First-principles data

unsupported (100) slab of rutile GeO2 (space group P42/mnm) containing 2 cation layers, without adsorbed species by r2SCAN+rVV10 (remark: not checked against measurements; the film left that phase as it relaxed, and what it became depends on the search) => excess stress per face along the cell's 2.88 Å edge (positive if tensile) -2.99 N/m, excess stress per face perpendicular to the cell's 2.88 Å edge (positive if tensile) -1.19 N/m, magnitude of the shear excess stress per face along the cell's 2.88 Å edge 0.00 N/m